Computed values

Calculations on the (11-20) surface of YScAsTe (space group R3m) (4.0 Å film) with DFT (LDA) yield a work function of 4.2 eV.

Calculations on Sc$_2$SiTe(10$\bar{1}$0) (space group R$\bar{3}$m) (film 4.5 angstroms in thickness) with DFT (LDA) yield a work function of 4.1 eV.

With DFT (r2SCAN), we obtain for a (010)-cut slab of SrAg$_2$In$_5$ (thickness ≈ 12 Å, indices referred to the ordered cell) a work function of 4.0 eV.

Calculations on Au$_2$Sn$_3$(10$\bar{1}$1) (space group R$\bar{3}$c) (film 11.7 angstroms in thickness) with DFT (PBEsol) yield a work function of 4.5 eV.

With DFT (r2SCAN), we obtain for the (100) surface of Ru2AlP (space group Cmcm) (4.6 Å film) a work function of 4.3 eV.

With r2SCAN+rVV10, we obtain for the (100) surface of MnAg3Se4 (space group I-42m) (11.7 Å film) a work function of 5.8 eV.

With DFT (PBEsol), we obtain for the (100) surface of LaPt3Sb (space group I4mm) (6.2 Å film) a work function of 3.9 eV.

Calculations on the (11-20) surface of AgSnBi (space group R-3m) (9.0 Å film) with r2SCAN+SOC yield a work function of 4.4 eV.